First-principles data

DFT-HSE06 run on rutile SnO2 [P42/mnm], Nb on Sn's site next to a vacancy of Sn, charge -2, spin 1/2, about C1 symmetry, nucleus: Sn with 6 O at 1.94 to 2.10 Å, 4.73 Å from the atom with the most spin (remark: the isotropic part lacks core polarization) finished: Fermi contact term of the ¹¹⁹Sn hyperfine interaction = 13.2 MHz, anisotropic ¹¹⁹Sn hyperfine coupling constant b (A∥ = a + 2b) = -1.10 MHz